Computed values

PBEsol run on BeZnSnGeP₄ in Ama2 (remark: doubtful: it relaxed to a cell whose proportions differ from the given one's by over 8%) finished: mean atomic volume = 19.7 Å³ per atom
LDA run on BaSr2Ag3O6 in C2/m finished: mean atomic volume = 14.7 Å³ per atom
r²SCAN run on Nb₇Pb in I4/mmm finished: mean atomic volume = 18.8 Å³ per atom
r²SCAN run on In₄Al₂P₃Sb₂As in R3, -1.5% biaxial strain in the (10-10) plane finished: mean atomic volume = 26.6 Å³ per atom